First-principles data

gas-phase dissociation BCl(NMe2)⁺ → B(NMe2)⁺ + Cl by ωB97M-V//ωB97X-D3(BJ) (remark: not checked against measurements) -> ΔE of dissociation at 0 K 5.80 eV
SiBr4 adsorbed on Si-terminated Mo3Si(110) by detailed balance with unit sticking on optB88-vdW//rev-vdW-DF2 (remark: the same calculation in rev-vdW-DF2 missed its lab check on binding energies) -> log10 k$_{des}$(200 °C) in s⁻¹ 9.4, log10 k$_{des}$(300 °C) in s⁻¹ 10.5, log10 k$_{des}$(400 °C) in s⁻¹ 11.3
ring-C5 adsorbed on Ir(211), ring-C5: a ring of bare carbon atoms by rev-vdW-DF2 -> minimum bond length from adsorbed-species carbon to surface iridium 1.93 Å, maximum C-C bond length within the adsorbate 1.51 Å
a-InGaZnO$_4$, one He atom, TS structure at the bottleneck window of one cell, a ring made up of 1 Ga, 2 In, 1 Zn and 4 O, centered 1.52 Å from the nearest atom of the guest-free glass, shortest contact r(He···O) = 2.07 Å by r2SCAN+rVV10 (remark: a learned potential made the glass) -> harmonic vibrational frequency of the guest's highest mode with the glass atoms frozen 720 cm^-1, harmonic vibrational frequency of the guest's 2nd highest mode with the glass atoms frozen 520 cm^-1
third transition state in the aqueous cleavage of the Y-O bond of Y(OH)2(H2O)-OSi(OH)3 (a cluster model of a silicate of Y) by HF, 3 further explicit waters, etchant at 1 mol/L, a path on which the metal first binds the new group; at this point: Y-O breaks by B3LYP-D4/C-PCM -> Y–O(leaving group) distance 3.008 Å, magnitude of the imaginary wavenumber 48 cm^-1
gaseous SiCl(CH3)2(NHNH2) by ωB97X-D3(BJ) -> μ 1.94 D
tantalum (Ta) [#229], $\mathrm{Ru_{i}}$ by optB86b-vdW on r2SCAN geometries (remark: not checked against measurements) -> solution energy of Ru relative to bulk Ru 3.31 eV
nickel monosilicide (NiSi) [#62], $\mathrm{Ni_{i}}$, non-split, open-site interstitial, lowest E$_f$ of those found by RPBE + dilute-defect thermodynamics (remark: not checked against measurements) -> E$_f$^eff (300 °C, stoichiometric) 1.22 eV, E$_f$^eff (300 °C, 0.2 at.% excess Ni) 0.44 eV, E$_f$^eff (300 °C, 0.2 at.% excess Si) 2.33 eV
La(C$_5$H$_5$)$_3$ in solid form, molecules joined by long bonds, space group P21/c, 8 formula units per primitive cell, hypothetical packing copied from the Ho analogue by r2SCAN-D4//rev-vdW-DF2 (remark: the same calculation in rev-vdW-DF2 missed its lab check on differences between like compounds) -> energy of sublimation in the static-lattice approximation 139.8 kJ/mol, molar enthalpy of sublimation at T = 298 K, taken as the electronic sublimation energy minus 2RT 134.9 kJ/mol, ΔE$_{disp}$ (D4 part of the static sublimation energy) 65.6 kJ/mol
CH$_3$C adsorbed on the Cu(111) surface by r2SCAN+rVV10//rev-vdW-DF2 (remark: the same calculation in rev-vdW-DF2 missed its lab check) -> energy of formation from CH$_4$(g) and H$_2$(g) 2.94 eV
Si(100)-(2×1) with Cl-saturated dimers (1 Cl on each dimer Si), one impact of a neutral 50 eV Ar atom, incident at 75° from the normal, on a line that passes 0.97 Å from Cl 1.9 Å above the top and 0.70 Å from Cl 1.9 Å above the top, slab at 0 K, depths below the host's highest atom, negative above it by r2SCAN molecular dynamics (remark: one trajectory, not a mean) -> depth coordinate of the projectile at time 0.8 fs -5.29 Å, depth coordinate of the projectile at time 5 fs -5.12 Å, depth coordinate of the projectile at time 9.2 fs -4.96 Å, depth coordinate of the projectile at time 13.4 fs -4.79 Å, depth coordinate of the projectile at time 17.6 fs -4.62 Å, depth coordinate of the projectile at time 21.7 fs -4.46 Å
intermediate species in the vapor-phase ligand exchange of Ga(C₂H₅)₃ with AlCl₃ producing Ga(C₂H₅)₂Cl and Al(C₂H₅)Cl₂, singlet state, after bond formation but before bond cleavage by PBE0-D3(BJ)//ωB97X-D3(BJ) (remark: not checked against measurements) -> enthalpy minus the summed enthalpies of the isolated reactants, all at 298 K -102.5 kJ/mol
Sb substituting for one Ti atom in the first layer of the Ti(0001) surface by RPBE on rescaled rev-vdW-DF2 geometries (remark: the same calculation in rev-vdW-DF2 missed its lab check on pure metals; magnetic, but relaxed without spin; reference state: magnetic, but relaxed without spin) -> ΔE$_{seg}$ (this site minus the equivalent site at 4.5 Å depth) -1.58 eV
TiO$_2$ (rutile), (111) epilayer, biaxial strain +3%, SG Cc by r2SCAN+rVV10 (remark: not checked against measurements) -> average Ti bond length 1.958 Å, shortest bond distance involving titanium 1.852 Å, Ti-site ECoN 5.6, largest Ti displacement magnitude u$_{max}$ from ideal positions 0.16 Å, largest O displacement magnitude u$_{max}$ from ideal positions 0.03 Å
Sn atom occupying an Cu site in amorphous Cu$_{50}$Ta$_{50}$, average over sites by r²SCAN (remark: this method missed its lab check; a learned potential made the glass; only 1 site gave a value; sites were chosen for an easy hop of the host's atom) -> relative activation energy for vacancy hopping vs Cu (barrier difference less binding) -0.15 eV
the reaction CH3C(O)CCHC(CCH)CH(C)CH2* → CH2CH(C)C(CCH)CHC* + CH3CO* on Ru(10-15) by harmonic transition-state theory on rev-vdW-DF2 (remark: this method missed its lab check on barriers) -> log10(k$_f$/s⁻¹) at 200 °C 6.3, log10(k$_f$/s⁻¹) at 300 °C 7.5, log10(k$_f$/s⁻¹) at 400 °C 8.3, base-10 logarithm of the per-site reverse rate constant in s⁻¹ at 300 °C and unit coverages 7.9